First-principles data

Sn2Ca7GeN2 [No. 65], neutral vacant Ca site (site 2 of 4), 24-atom cell by optB86b-vdW -> density of electronic states g(E) within roughly 0.4 eV on either side of the Fermi level 0.361 states/eV per atom
Ag4Pt3 [No. 146], Au dopant on an Ag site (site 1 of 2), 1 in 16 by r2SCAN+SOC -> density of electronic states g(E) within roughly 0.4 eV on either side of the Fermi level 0.582 states/eV per atom
Sc8As4S3 [No. 12], Zr dopant on a Sc site (next to 2 As and 3 S), 1 in 16 by r2SCAN -> density of electronic states g(E) within roughly 0.4 eV on either side of the Fermi level 0.407 states/eV per atom
TaNbMo2C3 [R3m], neutral C vacancy (next to 3 Mo and 3 Nb), 28-atom cell by r2SCAN -> density of electronic states g(E) within roughly 0.4 eV on either side of the Fermi level 0.411 states/eV per atom
Nb4W3C3N4 [P3m1] by HSE06 -> density of electronic states g(E) within roughly 0.4 eV on either side of the Fermi level 0.149 states/eV per atom
Pt5IrLa8 [No. 82], Hf dopant on a La site (next to 3 Pt), 12.5% Hf by r2SCAN -> density of electronic states g(E) within roughly 0.4 eV on either side of the Fermi level 0.755 states/eV per atom
Ti2C [Fd-3m], As substituting for Ti, 1 in 32 by LDA -> density of electronic states g(E) within roughly 0.4 eV on either side of the Fermi level 0.607 states/eV per atom
Ni6ZrSi4 [No. 187] by AM05 (remark: doubtful: the average over energy may be far from the value at the Fermi level itself, and can even change the other way) -> density of electronic states g(E) within roughly 0.4 eV on either side of the Fermi level 0.505 states/eV per atom
BaMgAgGe2 [I-4m2] by AM05 -> density of electronic states g(E) within roughly 0.4 eV on either side of the Fermi level 0.291 states/eV per atom
Au4Sr2Ba2As3P [No. 5] by HSE06 -> density of electronic states g(E) within roughly 0.4 eV on either side of the Fermi level 0.120 states/eV per atom, alloy formation enthalpy from the I-4m2 parent compounds BaSrAu2P2 and BaSrAu2As2 1.820 meV/atom
Sr3In7Ga4 [P-1], Hg substituting for In (5-fold site), 1 in 14 by r2SCAN+SOC -> density of electronic states g(E) within roughly 0.4 eV on either side of the Fermi level 0.345 states/eV per atom
AlWMo3Nb [No. 8] by r2SCAN -> density of electronic states g(E) within roughly 0.4 eV on either side of the Fermi level 0.671 states/eV per atom, alloy formation enthalpy from the C2/m parent compounds Mo4WAl and Nb4WAl -4.454 meV/atom